LiLaHfTiO6 (space group F-43m, cubic); PBE (remark: doubtful); electron effective mass 0.66 electron masses
GeO2 (space group C2221), +2% biaxial strain in the (001) plane; r²SCAN; electron effective mass 0.48 electron masses
Li7TaAs4 (space group C2/c, monoclinic); r²SCAN; electron effective mass 0.71 electron masses
Au2MgSiS4 (space group I-42m, tetragonal), at 4 GPa; PBEsol; electron effective mass 0.14 electron masses
MoS2, isolated sheet, under an in-plane biaxial strain of +2.4%; BLYP; electron effective mass 0.43 electron masses
BaFe2HfO6 (space group R3, rhombohedral); PBE (remark: doubtful); electron effective mass 6.82 electron masses
GeHfO4 (space group Cmmm, orthorhombic); PBE; electron effective mass 0.32 electron masses
SnSi4C5 (space group R3m); GFN1-xTB (tight binding); electron effective mass 0.62 electron masses